First-principles data

Tm(SO4)(OH) [P21/c] was studied in DFT (r2SCAN), where its avg. Bader charge (Tm) equals 2.34 e, its avg. Bader charge (H) equals 0.60 e, its avg. Bader charge (S) equals 4.14 e and its avg. Bader charge (O) equals -1.42 e.
Within DFT (r2SCAN), monoclinic Ca3Mg2Al4 [C2/m] is found to have a Ca 3d partial density of states at the Fermi level per eV per Ca atom of 0.38 and an Al 3p partial density of states at the Fermi level per eV per Al atom of 0.26.
trigonal MgInAlF6 [P312] was studied in DFT (r2SCAN), where its theoretical direct band gap equals 4.40 eV.
tetragonal Zr5InGa2 [I4/mcm] was studied in DFT (r2SCAN), where its DOS at E_F equals 0.66 per eV per atom.